| Compound | Space group | Functional | Mean plasma frequency [eV] |
|---|---|---|---|
| Sr3LaTi4N8 | Pmm2 | r2SCAN, from the Fermi surface | 1.72 |
| CuPdTe | Pnma | r2SCAN, from the Fermi surface | 3.86 |
| In3Li2Sn3 | Imm2 | r2SCAN, from the Fermi surface | 4.01 |
| Pt5Te4 | P21/c | r2SCAN, from the Fermi surface | 3.30 |